crystal & space group & system & functional & remark & result \\
\hline
gas-phase addition of NH$_3$ to copper mono(acetylacetonate) affording CuH(acac)(NH$_2$) & - & acac: acetylacetonate & r2SCAN-D4//ωB97X-D3(BJ) & the same calculation in ωB97M-V missed its lab check on transition metals' reaction enthalpies; a species has a lower, rearranged form; a species is a high-lying triplet, not what would really form & enthalpy change from reactants to products at 298 K 140.2 kJ mol⁻¹ \\
V_O in amorphous In-Ga-Zn-O (In:Ga:Zn = 3:1:1 at. ratio) & - & number of atoms: 168, sample index: 7 & DFT-HSE06 & a learned potential made the glass; not checked against measurements; the RPA puts such levels lower in energy & E$_C$ − ε(+2/0) with each charge state at its lowest-energy site -0.52 eV \\
host O atom near the a-Al$_2$O$_3$/SnO(001) interface & - & 6.1 Å into the amorphous Al2O3 from interface 2, total charge +1, reaction: O-H → H on another O, sought towards the channel's middle & r2SCAN+rVV10 & one path at one site in one model; not checked against measurements & forward reaction barrier 0.21 eV; E$_a$,rev 0.93 eV; E$_{FS}$ − E$_{IS}$ -0.73 eV \\
a Si vacancy near the interface of SiO2 on 4H-SiC(1-100) & - & 5.5 Å into the 4H-SiC from interface 1, at a site bonded to 4 C & DFT-HSE06 & one site in one model; this method missed its lab check & E(-1/-2) − E$_V$ in terms of the 4H-SiC valence band edge 2.51 eV; -1/-2 transition level below the CBM of 4H-SiC 0.63 eV; (-1/-2) charge transition level above the VBM of amorphous SiO$_2$ 4.67 eV; separation between the amorphous SiO$_2$ conduction-band edge and the -1/-2 trap level, E$_C$ − E$_t$ 2.81 eV; E(-2/-3) − E$_V$ in terms of the 4H-SiC valence band edge 2.92 eV; -2/-3 transition level below the CBM of 4H-SiC 0.21 eV \\
o-hafnium(IV) oxide & Pca2$_1$, #29 & Sr$_{\mathrm{Hf}}$ defect, net magnetization 2 μB (q = +2), 1 μB (q = +1), metastable geometry for q = +1 & DFT-r2SCAN & the same atoms are lower as another defect; one charge would lose its carrier to a band; such values missed their lab check & energy of the effective phonon mode at charge +2, 1D configuration coordinate for the +2/+1 transition 25 meV; structural relaxation energy of the q = +1 state from the atomic positions of the q = +2 state 1.01 eV; HR factor, q = +1, starting at the q = +2 geometry 28; energy of the effective phonon mode at charge +1, 1D configuration coordinate for the +2/+1 transition 29 meV; full width at half maximum of the emission band at 0 K for electron capture at charge +2 0.43 eV \\
SiO$_2$ α-cristobalite (101) with 4.9 Q3 silanols per nm², subsequently modified by adding 4.9 HF per nm² & - & recoil ejection of F from the surface, kick along the outward normal to the F atom, which has no covalent bonds to the surface and lies 1.97 Å below the highest atom, 1.63 nm² cell at 0 K, one trajectory after a recoil of 3.608 eV & r2SCAN molecular dynamics & may be off, as the trajectory didn't conserve energy well & net potential-energy increase ΔE$_p$ after 98.86 fs 1.97 eV; net potential-energy increase ΔE$_p$ after 115.78 fs 1.55 eV; net potential-energy increase ΔE$_p$ after 133.27 fs 1.89 eV; net potential-energy increase ΔE$_p$ after 151.78 fs 2.13 eV; net potential-energy increase ΔE$_p$ after 172.07 fs 2.43 eV \\
CH$_2$CH$_2$OH on F-precovered Rh(111) (9.9 F/nm²) & - & A = 1.01 nm² & rev-vdW-DF2 & - & shortest C–Rh bond length between adsorbate and surface 2.12 Å; shortest O–Rh bond length between adsorbate and surface 2.07 Å; length of the longest C-H bond within the adsorbed species 1.11 Å; d_C–C of the adsorbed species 1.50 Å; C–O bond distance in the adsorbate 1.45 Å; O–H bond distance in the adsorbate 1.02 Å \\
HCOOH* → COOH* + H* on Ir(111) precovered with 3.9 CO/nm² & - & A = 1.03 nm² & harmonic transition-state theory on r2SCAN+rVV10//rev-vdW-DF2 & the same calculation in rev-vdW-DF2 missed its lab check on clean surfaces' barriers & log10 of the forward rate coefficient in s⁻¹ at 200 °C 5.3; log10 of the forward rate coefficient in s⁻¹ at 300 °C 6.6; log10 of the forward rate coefficient in s⁻¹ at 400 °C 7.5; log10(k$_{rev}$/s⁻¹) at 300 °C, per site at unit coverages 0.9 \\
amorphous In-Zn oxide (In:Zn = 1:3) & - & O atom (bonded to 3 Zn; 3.11 Å from the defect) at an O vacancy (charge +2; the missing O was bonded to 2 In and 1 Zn; nearest metals In at 2.4 Å, In at 2.4 Å, Zn at 2.7 Å, Zn at 3.0 Å and Zn at 3.4 Å) & DFT-r2SCAN & not checked against measurements; a learned potential made the glass; without the cell's charged background, about 0.2 eV higher per unit of positive charge; with the core hole its sign may differ & initial-state oxygen 1s core-electron binding energy minus its mean value in the film without defects -0.66 eV; initial-state chemical shift of the O 1s XPS binding energy from the same atom's defect-free value -0.01 eV \\
aluminium (Al) & Fm$\bar{3}$m, #225 & Sb_Al at the 60° 1/2⟨110⟩ dislocation, 1/2⟨110⟩(111) slip system, dislocation line along ⟨110⟩, one defect every 8.5 Å along the dislocation & DFT-PBEsol & the same calculation in r2SCAN missed its lab check & segregation energy to the dislocation, sign chosen so that positive means attraction 0.47 eV \\
adsorbate-free rutile-type GeO$_2$(110) & - & ordered monolayer of the thiol C6H6S (R-SH → RS* + H*, R = phenyl, H* on a surface anion), 3.74 molecules per square nanometre, with 2 in the computational cell & optB88-vdW on rev-vdW-DF2 geometries & not checked against measurements; sensitive to the slab's thickness & monolayer formation energy per molecule from the uncoated substrate and the vapor (negative values favorable) -1.49 eV \\
amorphous indium-gallium oxide (1:2 In:Ga) & - & Ga atom (bonded to 4 O at 1.82 to 1.91 Å) (the higher in coupling of 2 such), defect-free, melt-quenched sample 3 & r2SCAN with semicore states & such values missed their lab check; a learned potential made the glass; the sign means little, as η is near 1 & NQCC C_Q for Ga-71 19.3 MHz \\
the intermediate in the aqueous cleavage of the Zn-O bond of Zn(OH)(H2O)2-OIn(OH)2(H2O) (a cluster model of an oxide of In, Ga, Zn or Sn, such as IGZO or ITO) by HF2⁻ & - & 3 further explicit waters, etchant at 1 mol/L, a path on which the metal first binds the new group; at this point: with the bond whole and a new group other than water on the metal & ωB97M-V/SMD//B3LYP-D4 & - & WBI(Zn–O_leaving) 0.15; partial charge on the central Zn from IAO population analysis 1.57 e; intrinsic atomic orbital (IAO) charge of the departing oxygen -1.04 e; Wiberg bond order (WBO) of the new zinc–fluorine bond 0.18 \\
vacuum-separated ZrO$_2$ (001) slab containing 6 cation layers and constructed from the monoclinic structure (space group P21/c) & - & 2×1 cell, bare faces, 2 neodymium in place of zirconium and 1 oxygen vacancy per 54 Å² cell, dopants in the first cation layer from the surface & LDA on r2SCAN+rVV10 geometries & the same calculation in r2SCAN+rVV10 missed its lab check; includes a lasting rearrangement of the host; the doped film is only metastable with the dopants in the middle; includes a rearrangement of a face with the dopants in the middle & energy of segregation from the centre of the film (negative if favourable) -0.709 eV per Nd \\
amorphous Ga-Zn oxide (Ga:Zn = 1:1) & - & O atom (neighbours Ga at 1.90 Å (which has 4 O), Ga at 1.93 Å (3 O), Zn at 2.06 Å (4 O), Zn at 2.20 Å (4 O); 2.77 Å from the defect) at an O vacancy holding one H (charge +1; as H on metal; the missing O was bonded to 2 Ga and 1 Zn; nearest metals Ga at 1.8 Å, Ga at 2.7 Å, Zn at 3.0 Å, Zn at 3.5 Å and Ga at 3.6 Å) & LAK on r2SCAN geometries & such values missed their lab check; a learned potential made the glass; the sign means little, as η is near 1 & ¹⁷O QCC (C_Q) -1.64 MHz; electric field gradient asymmetry parameter 0.90 \\
Sc in place of one Al atom 4.4 Å below the Al/Ir-terminated IrAl(110) surface & - & - & RPBE on rescaled rev-vdW-DF2 geometries & the same calculation in rev-vdW-DF2 missed its lab check on pure metals & energy to replace one aluminum atom with scandium using the elemental solids as reservoirs 0.07 eV \\
the reaction Ru(cymene)(tmm)* + O* → Ru(CH2C(CH)CH2)(cymene)* + OH* on Ru(0001) precovered with 7.5 O per nm² & - & 1.59 nm² cell, cymene: p-cymene, tmm: trimethylenemethane & rev-vdW-DF2 & - & C-H bond length in the transition state (breaking bond) 1.41 Å; H–O distance in the transition state, forming bond 1.27 Å; magnitude of the imaginary frequency at the transition state in the rigid-slab approximation 1366 cm⁻¹; net charge on the adsorbate at the saddle point (Bader partitioning) -0.26 e; ΔE$_{ZPE}$‡ for the forward reaction -0.13 eV \\
amorphous gallium-zinc oxide (5:1 Ga:Zn) & - & O atom (bonded to 3 Ga at 1.82 to 1.88 Å), defect-free, melt-quenched sample 7 & LAK on r2SCAN geometries & such values missed their lab check; a learned potential made the glass & ¹⁷O QCC (C_Q) 5.02 MHz \\
amorphous In2O3 & - & O atom (neighbours In at 2.12 Å (which has 6 O), In at 2.14 Å (3 O), In at 2.15 Å (6 O); 2.67 Å from the defect) at an O vacancy holding two H (charge 0; as two H on metals; the missing O was bonded to 3 In; nearest metals In at 2.2 Å, In at 2.3 Å, In at 2.4 Å, In at 3.2 Å and In at 3.2 Å) & LAK on r2SCAN geometries & such values missed their lab check; a learned potential made the glass & ¹⁷O QCC (C_Q) 3.74 MHz; electric field gradient asymmetry parameter 0.72 \\
AlOs & Pm$\bar{3}$m, #221 & Ca$_{\mathrm{Os}}$ defect & DFT-r2SCAN & - & q$_{Bader}$(Ca) 1.13 e; Ca magnetic moment 0 μ_B; trace of the relaxation volume tensor 11.9 Å^3; closest Ca-Al contact 2.78 Å; closest Ca-Os contact 2.99 Å \\
monoclinic (P21/c) ZrO2 with Si on 3.12% of the cation sites and Ti on 3.12% of the cation sites & - & stress-free, one quasi-random Zr30SiTiO64 cell & DFT-r2SCAN & not checked against measurements; the polar phase is strongly distorted & energy relative to the polar orthorhombic Pca2_1 phase -44.6 meV per formula unit \\
added Al atom in a-GeSe$_2$ & - & in charge state +1, E$_F$ = (E$_{VBM}$ + E$_{CBM}$)/2, averaged over the most favourable site per cell & HSE06 on r2SCAN geometries & not checked against measurements; a learned potential made the glass; the guest binds to a flaw of the glass in some cells & incorporation energy relative to an isolated Al atom -5.11 eV \\
F-exchanged Ge(100)-(2×1):H (one H per dimer atom) with 4.7 H per nm² converted to F & - & removal of one surface atom as GeF2(g), cell area 1.28 nm² & HSE06//r2SCAN+rVV10 & not checked against measurements; an upper bound & removal energy at the easiest site found, with any ligands taken from the surface 2.82 eV \\
β-phase Si$_3$N$_4$(0001) with F and NH densities of 6.0 and 6.0 per nm² & - & F atom (bonded to Hf; one of 4 alike) of intact adsorbed HfF4, adsorbed at an areal density of 0.67/nm² & r2SCAN+rVV10 & - & internuclear distance of the fluorine-hafnium bond 1.91 Å; z coordinate relative to the highest non-hydrogen atom of the slab without adsorbate 2.0 Å \\
individual In atom on the (100) surface of Mo & - & - & transition-state theory on PBEsol & the same calculation in r2SCAN+rVV10 missed its lab check on barriers; the prefactor is assumed, and may be tenfold off & single-path rate of place exchange between adatom and surface atom at 25 °C 1.5e-09 s⁻¹; single-path rate of place exchange between adatom and surface atom at 100 °C 3e-05 s⁻¹; single-path rate of place exchange between adatom and surface atom at 250 °C 2.4 s⁻¹; single-path rate of place exchange between adatom and surface atom at 400 °C 1200 s⁻¹ \\
gas-phase dissociative ionization e⁻ + MgCp(NEt2) → MgCp + NEt2⁺ (rearranged) + 2 e⁻ & - & - & PBE0-D3(BJ)//ωB97X-D3(BJ) & not checked against measurements & thermodynamic threshold energy at 0 K 8.00 eV \\
α-aluminum(III) oxide & - & Y$_{\mathrm{Al}}$ defect & DD-RSH-CAM & a further charge may be stable & most positive stable charge state 1 e \\
BiSbTe$_3$ & P2/m, #10 & Au$_{\mathrm{i}}$ defect, ordered phase of the alloy & r2SCAN+rVV10 & - & Q$_{Bader}$(Au), q = +1 -0.29 e \\
the reaction Ta(CH3)3Cl2* → Ta(CH3)3Cl* + Cl* on Al-terminated Al3Ta(110) precovered with 5.0 C2H5 per nm² & - & 1.4 nm² cell & optB88-vdW//rev-vdW-DF2 & the same calculation in rev-vdW-DF2 missed its lab check on clean surfaces' barriers; the barrier may be too high, as the path starts above the reactants' lowest state; the layer rearranges into a higher form than its reference, and a lower one may exist & forward activation barrier from the adsorbed reactant 1.18 eV; transition-state energy relative to the gas-phase reactant 0.57 eV \\
first intermediate in the aqueous cleavage of the Ge-N bond of GeF3-NHGe(OH)3 (a cluster model of the oxidised surface of a nitride of Ge) by acid hydrolysis with H3O⁺ & - & 3 further explicit waters, etchant at 1 mol/L, associative path; at this point: adduct & ωB97M-V/SMD//B3LYP-D4 & - & WBI(Ge–N_leaving) 0.83; partial charge on the central Ge from IAO population analysis 1.86 e; intrinsic atomic orbital (IAO) charge of the departing nitrogen -1.10 e; Wiberg bond order (WBO) of the new germanium–oxygen bond 0.44 \\
added W atom in a-Ga$_2$O$_3$ & - & in charge state +5, E$_F$ = (E$_{VBM}$ + E$_{CBM}$)/2, averaged over the most favourable site per cell & DFT-r2SCAN & not checked against measurements; a learned potential made the glass; charge or spin leaves the guest in some cells & dissolution energy relative to bulk W -2.48 eV; incorporation energy relative to an isolated W atom -10.41 eV \\
amorphous InGaZnO4 & - & O atom (bonded to 2 In, 1 Ga and 1 Zn; 3.11 Å from the defect) at an O vacancy with one H 2.3 Å away (charge -1; as H on metal; the missing O was bonded to 3 In and 1 Ga; the metals nearest to the vacant site are In at 1.9 Å, In at 1.9 Å, Ga at 2.1 Å, In at 2.6 Å and Ga at 3.6 Å) & DFT-r2SCAN & not checked against measurements; a learned potential made the glass; it may ionize in a larger cell; metals trap two of the electrons, and in HSE06 such forms are almost never as stable as charge +1; without the cell's charged background, about 0.2 eV higher per unit of positive charge; with the core hole its sign may differ & initial-state oxygen 1s core-electron binding energy minus its mean value in the film without defects 0.52 eV; initial-state chemical shift of the O 1s XPS binding energy from the same atom's defect-free value 0.14 eV \\